DFT results

Task: estimate the derived from AMSET without the carriers' screening of phonons (r²SCAN's bands fitted to HSE06's, with spin-orbit coupling), and from the phonons' Boltzmann equation (r²SCAN+rVV10) result for Zn3SeS2 in Fdd2, no. 43.
Answer: n-type zT_max at 600 K with κ_lat extrapolated from 300 K 0.0333

Task: estimate the derived from AMSET without the carriers' screening of phonons (r²SCAN's bands fitted to HSE06's, with spin-orbit coupling), and from the phonons' Boltzmann equation (r²SCAN+rVV10) result for Cu2InAlSe2S2 in P1, no. 1.
Answer: n-type zT_max at 600 K with κ_lat extrapolated from 300 K 0.136

Task: estimate the derived from AMSET without the carriers' screening of phonons (r²SCAN's bands fitted to HSE06's, with spin-orbit coupling), and from the phonons' Boltzmann equation (r²SCAN+rVV10) result for ordered CdSe0.75S0.25 in Pmn21, no. 31.
Answer: n-type zT_max at 600 K with κ_lat extrapolated from 300 K 0.11

Task: estimate the derived from AMSET without the carriers' screening of phonons (r²SCAN's bands fitted to HSE06's, with spin-orbit coupling), and from the phonons' Boltzmann equation (r²SCAN+rVV10) result for beta-InSe.
Answer: n-type zT_max at 600 K with κ_lat extrapolated from 300 K 0.082

Q: What does derived from AMSET without the carriers' screening of phonons (r²SCAN's bands fitted to HSE06's, with spin-orbit coupling), and from the phonons' Boltzmann equation (r²SCAN) give for beryllium arsenide (BeAs2) in I4122, no. 98?
A: The n-type zT_max at 600 K with κ_lat extrapolated from 300 K is 1.275.

Task: estimate the derived from AMSET without the carriers' screening of phonons (r²SCAN's bands fitted to HSE06's, with spin-orbit coupling), and from the phonons' Boltzmann equation (r²SCAN+rVV10) result for calcium zinc phosphide (CaZn2P2) in P-3m1, no. 164.
Answer: n-type zT_max at 600 K with κ_lat extrapolated from 300 K 0.379

Task: estimate the derived from AMSET without the carriers' screening of phonons (r²SCAN's bands fitted to HSE06's, with spin-orbit coupling), and from the phonons' Boltzmann equation (r²SCAN) result for LiAlSi in F-43m.
Answer: n-type zT_max at 600 K with κ_lat extrapolated from 300 K 0.214

Q: What does derived from AMSET without the carriers' screening of phonons (r²SCAN's bands fitted to HSE06's, with spin-orbit coupling), and from the phonons' Boltzmann equation (r²SCAN+rVV10) give for AgIn2AsTe2 in Cc, no. 9 (temperature: 300)?
A: The n-type zT_max at 600 K with κ_lat extrapolated from 300 K is 0.398.